First-principles data

Formula  Space group  Functional  ε$_1$ at 633 nm  Im(ε) at 633 nm
LaNi$_3$CuZn  P2/m  r²SCAN  -8.1  19